Computed values

Task: estimate the r²SCAN result for the (100) surface plane of Ga5As4Sb [I-4] (4.5 Å film).
Answer: mean distance to the closest neighbouring atom 2.554 angstrom, vertical distance between the film's topmost and bottommost nuclei 3.859 angstrom and shortest interatomic distance 2.442 angstrom